{"compound": "SiCl4 adsorbed on bare cubic TaN(100), distorted", "system": "coverage 0.65 per nm², reacted: split into Si (on N) and 4 × Cl (on Ta), 4 Si-Cl bonds opened", "method": "r2SCAN+rVV10", "remark": "this method missed its lab check; the thin slab distorts; the surface is metastable, as it has a lower form; other products may be lower", "energy change on reactive adsorption of the gas-phase molecule (negative if exothermic) [eV]": -4.17}
{"compound": "InGaZnO4 in the amorphous phase", "system": "O atom (bonded to 1 In, 1 Ga and 2 Zn; 3.10 Å from the defect) at interstitial H (charge +1; as a hydroxyl; nearest metals Zn at 2.3 Å, Zn at 2.3 Å, Zn at 2.6 Å, Zn at 2.6 Å and In at 2.8 Å)", "method": "LAK on r2SCAN geometries", "remark": "such values missed their lab check; a learned potential made the glass", "C_Q(¹⁷O) [MHz]": 3.78}
{"compound": "gaseous Mo(cod)(CO)4⁻", "system": "doublet, anion of: tetracarbonyl(1,5-cyclooctadiene)molybdenum", "method": "ωB97X-D3(BJ)", "lowest CO ligand spin population (Hirshfeld)": -0.02, "maximum Hirshfeld spin population on a single CO ligand": 0.52}
{"compound": "fluorinated wurtzite ZnO (10-10) surface with an F coverage of 11.9 nm⁻²", "system": "reaction Zn* + F* + CH3SH(g) → Zn(SCH3)* + HF(g) at a top Zn atom (originally bonded to 4 F and 1 O), 1.34 nm² supercell", "method": "RPBE//r2SCAN+rVV10", "remark": "not checked against measurements; the surface is metastable, as it has a lower form", "reaction energy ΔE for taking up the ligand [eV]": -0.36}
{"compound": "InAs (F-43m) with Ge replacing 3.7% of the In atoms (6.6×10²⁰ cm⁻³)", "system": "periodic dopant array, charge state q = 0, cell fixed to the undoped r2SCAN+rVV10 lattice, no SOC", "method": "r²SCAN", "remark": "the same calculation in HSE06 missed its lab check; the doped cell's gap is inverted", "computed Δ(E_C − E_V) on doping for the host-like band edges [eV]": -0.206}
{"compound": "free-standing (001) slab of tetragonal (P42/nmc) HfO2 with 6 cation layers", "system": "indices for (a, b, c) = (3.6, 3.6, 5.2) Å, substitutional NH on O sites, 2 per 25 Å² on each side", "method": "r2SCAN+rVV10", "remark": "not checked against measurements; it may have no barrier to the lower form; only metastable", "separation of cation layers 1 and 2 (layer 1 outermost, mean of the two faces) [Å]": 2.562, "separation of cation layers 2 and 3 (layer 1 outermost, mean of the two faces) [Å]": 2.591, "separation of cation layers 3 and 4 (layer 1 outermost, mean of the two faces) [Å]": 2.586}
{"compound": "free-standing (011) slab of polar orthorhombic (Pca21) ZrO2 with 6 cation layers", "system": "spontaneous polarization along c, (1×2) supercell, 1 O²⁻/76 Å² shifted from the − face to the + face", "method": "LDA on r2SCAN+rVV10 geometries", "remark": "not checked against measurements", "surface formation energy (mean of both faces) [J/m2]": 1.68, "energy measured from that of the bulk P21/c monoclinic structure [meV per cation]": 699.8, "bulk energy of the parent phase with respect to monoclinic P21/c bulk [meV per cation]": 40.1, "vacuum level (VL) offset of the +P face with respect to the −P face [eV]": 0.28}
{"compound": "Si(100)-(2×1), with one F on each dimer atom", "system": "etch step (*Ge)SiF3 + F2(g) → *GeF + SiF4(g) (F2 breaking the last Si-Ge back bond; once the site has reacted with 2 F2; Ge in place of three of the site's Si neighbours), 1.18 nm² cell", "method": "rev-vdW-DF2//r2SCAN+rVV10", "remark": "not checked against measurements", "adsorption energy of the reactant in the initial state, negative when bound [eV]": -0.08, "ΔE_r from isolated reactants to desorbed products [eV]": -6.60}
{"compound": "the reaction C2H5* → C2H4* + H* on Si-terminated hexagonal MoSi2(10-11)", "method": "rev-vdW-DF2", "remark": "not checked against measurements", "ΔE_r (each adsorbed species calculated separately) [eV]": -0.13}
{"compound": "oxygen vacancy near the a-HfO2/a-In2O3 interface", "system": "0.3 Å into the amorphous In2O3 from interface 2, total charge 0, reaction: the O vacancy + H2 → 2 H on its cations", "method": "r2SCAN+rVV10", "remark": "one path at one site in one model; an end point may not be fully relaxed; not checked against measurements", "activation energy for the reverse reaction, E_a,r [eV]": 0.76}
{"compound": "La3Ni3Zn", "space_group": "Cmcm", "system": "r2SCAN structure, axes a < b < c", "method": "r²SCAN", "specific Sharvin conductance, (111) plane [×10¹⁵ S/m²]": 0.421}
{"compound": "hydroxylated α-cristobalite SiO2(101) (4.9 OH/nm², single silanols)", "system": "etch step (*O)3SiF + CH3F(g) → (*O)2SiF2 + *OCH3 (CH3F breaking the Si-O back bond), cell area 1.63 nm²", "method": "RPBE//r2SCAN+rVV10", "remark": "r2SCAN+rVV10 missed its lab check on barriers", "E_a (from the adsorbed state) [eV]": 3.05, "barrier height relative to the separated reactants [eV]": 2.99, "ΔE‡_rev [eV]": 1.95}
{"compound": "Si-O cleavage by aqueous HF/CH3COOH in a Si(OSiH3)F2-OSiH3 cluster representing SiO2", "system": "associative reaction path, 1 M etchant as a preformed complex, 3 added explicit waters", "method": "ωB97M-V/C-PCM//B3LYP-D4", "remark": "this method missed its lab check; the change with temperature is unreliable", "base-10 logarithm of the per-bond Eyring rate in s⁻¹ at 80 °C and a pre-associated etchant concentration of 1 mol L⁻¹": 2.9}
{"compound": "amorphous silicon nitride with 20 at.% incorporated H (SiN:H, simulated as Si44N62H26)", "system": "reaction Si-N + H2S → Si-SH + H-N of one molecule with one Si-N bond, at one 1.79 Å bond picked for a low transition state, with the attacked Si bonded to 1 H and 3 N, and the leaving N to 1 H and 2 Si at angles of 119° and 126° to the bond", "method": "r2SCAN+rVV10", "remark": "the glass is a bond-switching model; includes a lasting rearrangement of the glass", "zero-point energy correction to the pre-reaction complex energy (relative to the free gas and the empty glass) [eV]": 0.08, "ZPE correction to the TS energy (relative to the gas-phase molecule and the empty glass) [eV]": 0.01, "ZPE correction to ΔE_rxn (relative to the separated gas molecule and glass) [eV]": 0.18}
{"compound": "amorphous Si3N4 surface with 4.3 NH2 nm⁻² and 4.3 NH nm⁻²", "system": "reaction N-H* + HfCl4 → N-HfCl3* + HCl at a full inhibitor layer of benzotriazole (bound by benzotriazole + NH2* → C6H4N3* + NH3; 3.4 per nm²), less one molecule per cell,, surface cell area 1.16 nm²", "method": "rev-vdW-DF2//r2SCAN+rVV10", "remark": "not checked against measurements; from a constrained structure, not a true saddle; its edge-sharing tetrahedra may be unusually reactive; one patch of a glass that a learned potential made; the slab has a lower form", "TS energy relative to separated reactants [eV]": 0.11, "activation barrier relative to the adsorbed state [eV]": 1.19, "E_TS(inhibited) − E_TS(uninhibited), each at its best site [eV]": 1.18}
{"compound": "Pt", "space_group": "Fm-3m", "system": "free-standing 0.9 nm thick (111) film, 4 atomic layers", "method": "PBEsol", "remark": "this method missed its lab check on elements' work functions", "workfunction ϕ [eV]": 5.83}
{"compound": "Ga2O3 glass", "system": "one He atom, most favorable site in one cell, center to nearest glass atom 2.3 Å before insertion, shortest contact after insertion 2.38 Å for He–O, no thermal motion", "method": "r2SCAN+rVV10", "remark": "a learned potential made the glass", "q_Bader(He) [e]": -0.03, "maximum atomic displacement of the glass [Å]": 0.11, "deformation energy of the glass [eV]": 0.03}
{"compound": "Cl adsorbed on clean Ag(111), coverage 6.9 nm⁻²", "system": "0.86 nm² supercell", "method": "r2SCAN+rVV10", "remark": "from a provisional projection", "mean ICOHP of the intact Ag–Ag back bonds before modification, for surface Ag bonded to 1 Cl of the added atoms [eV]": -0.62, "mean ICOHP per intact Ag–Ag back bond in the modified surface, surface Ag carrying 1 added Cl [eV]": -0.60}
{"compound": "wurtzite AlN", "space_group": "P63mc", "system": "Li on Al's site next to interstitial H, charge 0, Cs but nearly C3v symmetry, local vibrational mode: the only one, mainly a stretch of N-H", "method": "r²SCAN", "fractional contribution of the defect's hydrogen atom to the kinetic energy of the mode": 0.94, "modal KE fraction (N neighbour, 1.01 Å from defect H)": 0.06, "inclination to the c axis of the motion of the hydrogen atom in the defect [°]": 3}
{"compound": "WO(N(CH3)2)* on W(110)", "method": "optB88-vdW//rev-vdW-DF2", "remark": "the same calculation in rev-vdW-DF2 missed its lab check", "formation energy with W(s), CH4(g), NH3(g), H2O(g) and H2(g) as reference species [eV]": -0.58}
{"compound": "the gas-phase reaction GaCp + H2O → Ga(OH) + CpH", "method": "PBE0-D3(BJ)", "imaginary frequency of the transition state (absolute value) [cm^-1]": 1046, "transition-state O-H bond length (bond being broken) [Å]": 1.305, "transition-state Ga-C bond length (bond being broken) [Å]": 3.407, "d_TS(C-H), forming bond [Å]": 1.339, "d_TS(Ga-O), forming bond [Å]": 1.962}
{"compound": "gas-phase dissociation Mo(tBu)F5 → MoF5 + tBu", "method": "PBE0-D3(BJ)//ωB97X-D3(BJ)", "remark": "not checked against measurements", "BDE at 0 K [eV]": 0.85}
{"compound": "e + ZrF(NH2) → NH2 + ZrF+ + 2e (dissociative ionization, gas phase)", "method": "PBE0-D3(BJ)//ωB97X-D3(BJ)", "remark": "not checked against measurements; a ground state's spin is unsure", "thermochemical reaction threshold ΔE(0 K) [eV]": 11.01}
{"compound": "clean Ir(111)", "system": "surface Ir atom (bonded to 9 Ir, and to Cl of the adsorbate; level with the adsorbate-free surface's top heavy atom; one of 4 alike) beside reacted MoOCl4 (split into Cl3MoO (on Ir) and Cl (on Ir)), at a coverage of 0.98/nm²", "method": "r2SCAN on r2SCAN+rVV10 geometries", "remark": "other products may be lower", "Bader charge on Ir in the ground state [e]": 0.05, "QTAIM charge of Ir in the presence of the core hole, including the hole's charge [e]": -0.11, "range (max − min) of Ir 4f7/2 shifts over like atoms in the initial-state approximation [eV]": 0.11}